Crystal	Symmetry	System	Functional	Remark	Energy of substitution [eV]
Sc$_{3}$Te$_{2}$Se$_{2}$	P$\bar{1}$, No. 2	yttrium replacing scandium (next to 3 Se and 3 Te), on 1 of 12 sublattice sites	optB88-vdW	doubtful: it includes the strain energy of another functional's geometry	-0.33
Sc$_{6}$AlN$_{7}$	R$\bar{3}$, No. 148	carbon replacing nitrogen (next to 6 Sc), on 1 of 14 sublattice sites	DFT (LDA)	doubtful: it includes the strain energy of another functional's geometry	4.76
WPO5	C2/c	S substituting for P, 1 in 4	DFT-HSE06	-	5.27
ordered HfS$_{0.5}$Se$_{1.5}$	P2/m, No. 10	arsenic replacing sulfur, on 1 of 4 sublattice sites	rev-vdW-DF2	doubtful: it includes the strain energy of another functional's geometry	2.66
Cd$_{6}$HgSe$_{7}$	R3m, No. 160	magnesium replacing cadmium (site 4 of 6), on 1 of 18 sublattice sites	DFT-r2SCAN	-	-1.39
Hf$_{2}$NiAl$_{3}$	P6$_{3}$/mmc, No. 194	zirconium replacing hafnium, on 1 of 12 sublattice sites	DFT-r2SCAN	-	-0.14
SrScPt2In	I-4m2	W substituting for Sc, 1 in 5	PET-OMat-S (machine-learned potential)	-	3.33
CsCl-type LiPb	-	indium replacing lead, on 1 of 16 sublattice sites	DFT-r2SCAN	-	0.04
Cs$_{2}$PuCl$_{6}$ (dicesium hexachloroplutonate)	P$\bar{3}$m1, No. 164	sulfur replacing chlorine, on 1 of 18 sublattice sites	DFT-PBEsol	-	2.25
Zr4PtGa	I422	Ta substituting for Zr, 1 in 16	BEEF-vdW	-	0.68
Hf$_{3}$Zr$_{3}$AuSb$_{2}$	P31m, No. 157	arsenic replacing antimony, on 1 of 6 sublattice sites	MS0	doubtful: it includes the strain energy of another functional's geometry	-0.47
beta-aluminum titanate	Cmcm, No. 63	tin replacing aluminum, on 1 of 12 sublattice sites	r²SCAN-L	doubtful: it includes the strain energy of another functional's geometry	5.67
Na2MnP2O7	P-1	Cd substituting for Na (5-fold site), 1 in 8	DFT-HSE06	-	3.69
In$_{5}$Ga$_{3}$Se$_{4}$S$_{4}$	P1, No. 1	bromine replacing selenium (site 2 of 4), on 1 of 8 sublattice sites	DFT (LDA)	doubtful: it includes the strain energy of another functional's geometry	0.47
Cs$_{2}$CaCd$_{2}$O$_{4}$	C2/m, No. 12	sulfur replacing oxygen (6-fold site), on 1 of 12 sublattice sites	DFT-PBEsol	-	1.25
Ag4SnBi	F-43m	In substituting for Bi, 1 in 4	DFT-HSE06	-	-0.14
LiGaSi$_{2}$O$_{6}$ clinopyroxene	C2/c, No. 15	bismuth replacing silicon, on 1 of 8 sublattice sites	SOGGA	doubtful: it includes the strain energy of another functional's geometry	7.57
LaW$_{2}$Si$_{2}$C	P4/mmm, No. 123	bismuth replacing silicon, on 1 of 8 sublattice sites	MS0	doubtful: it includes the strain energy of another functional's geometry	1.91
CaIrAl$_{4}$Si$_{2}$	P4/mmm, No. 123	indium replacing silicon, on 1 of 8 sublattice sites	DFT (LDA)	-	0.64
2H-niobium disulfide	-	germanium replacing sulfur, on 1 of 16 sublattice sites	DFT (LDA)	doubtful: it includes the strain energy of another functional's geometry	1.87
ScIrGa	Pnma	Zn substituting for Ga, 1 in 8	DFT-PBEsol	-	0.72
Ru$_{3}$AuAl$_{4}$	Pmmm, No. 47	palladium replacing ruthenium (14-fold site), on 1 of 12 sublattice sites	PET-OMat-S (machine-learned potential)	-	-0.30
CaCuO$_{2}$	P4/mmm, No. 123	tellurium replacing copper, on 1 of 8 sublattice sites	r²SCAN+SOC	-	1.19
Sr2ZnTeO6	C2/m	In substituting for Zn, 1 in 4	DFT-r2SCAN	-	0.77